At the PBEsol ΔSCF on HSE06 geometries level, an O atom (bonded to 3 Hf at 2.05 to 2.26 Å; 4.9 Å into the amorphous HfO2 from the SiO2/HfO2 interface nearest the channel's lower face) in a stack of HfO2/SiO2 on Si(001) (model 2) (remark: atoms' shifts narrowly missed their lab check; one small model of the interface; a final state kept from drawing electrons into an empty level; includes this model's interface dipole) shows an O 1s core-level shift relative to the mean binding energy inside the amorphous SiO2 on the channel's top face of -1.93 eV, an initial-state term of the O 1s XPS chemical shift, measured from the mean peak position within the amorphous SiO2 layer on the upper channel surface of -0.62 eV and an O 1s CLS, final-state part (ref. mean line inside a-SiO2 on top channel face) of -1.31 eV. At the DD-PBE0 on r2SCAN+rVV10 geometries level, anatase-phase TiO2 with 2 Sc substituted for Ti and 2 H inserted interstitially in a cell of 8 formula units (lowest in energy of the arrangements tried, relaxed to σ_ij = 0, P-1 space group) (remark: not checked against measurements) shows a computed band gap of 3.9 eV. At the transition-state theory on r2SCAN+rVV10 level, the reaction Hf(NMe2)4 → C8H23HfN4* + H* (by C-H scission; Hf(NMe2)4 = tetrakis(dimethylamido)hafnium) at a full inhibitor layer of butanal (bound by butanal → C4H7O* + ½ H2; 4.0 per nm²) on bare (110) face of tungsten (1.48 nm² surface unit cell, gas-phase pressure of 10 Pa) (remark: not checked against measurements; a product has no bond to the surface, and might desorb; an unconfirmed saddle; with estimated vibrations) shows a log10(k_−1/s⁻¹) for the reverse step at 250 °C of 5.1. At the PBE0-D3(BJ) on r2SCAN+rVV10 geometries level, the reaction Si-O + H2O → Si-OH + H-O of one molecule with one Si-O bond in amorphous Si30B8O72 (borosilicate glass, 4 B : 15 Si) (attack at the Si of one SiO4 unit, 1.63 Å bond taken as typical, leaving O shared by 2 Si with a bridging angle of 124°) (remark: barely checked against measurements; the glass is a bond-switching model; probably about 0.2 eV too low, to judge by coupled cluster on molecules; a higher saddle may lie on the way) shows an E(TS) − E(free molecule) − E(empty glass) of 1.32 eV and a reaction barrier measured from the molecule's most stable state beside the bond of 1.84 eV.